Calculated properties

ωB97M-V//ωB97X-D3(BJ) gives dissociative electron capture by C2F3 in the gas phase giving CF2 + CF⁻ (parent molecule: trifluorovinyl radical) (remark: not checked against measurements) a reaction threshold energy from thermochemistry at 0 K of 2.22 eV.